Computed values

* Cu4Sr3Ge4 [Immm, orthorhombic]: r²SCAN volume-normalised absorption cross-section of a small spherical particle in water over 400–700 nm 23 μm²/μm³, volume-normalised absorption cross-section of a small spherical particle in water over 700–1350 nm 9.3 μm²/μm³
* AlAuZr [P-62m, hexagonal]: r²SCAN reflectivity (450 nm) 57 %, reflectivity (550 nm) 50 %, reflectivity (633 nm) 53 %, reflectivity (650 nm) 53 %
* Tl2Al2O9P2 [P-1, triclinic]: HSE06 calculated bandgap 5.06 eV
* BiSn4Mg8 [Pm-3m, cubic]: r²SCAN occupation n_6p per Bi atom 3.9, barycentre of the filled part of the Bi 6p band referenced to the Fermi energy -3.67 eV